Task: estimate the r2SCAN meta-GGA result for Bi9Se4S2 in P-1.
Answer: density of states within about 0.4 eV of the Fermi level 0.368 states/eV per atom

Q: What does r2SCAN-L give for orthorhombic Mg₃MoN₃ in Cmcm (under biaxial strain of -0.8% in the (001) plane)?
A: The density of states within about 0.4 eV of the Fermi level is 0.098 states/eV per atom, the energy relative to the unstrained cell is 1.655 meV/atom and the mean in-plane stress, positive in tension is -2.666 GPa.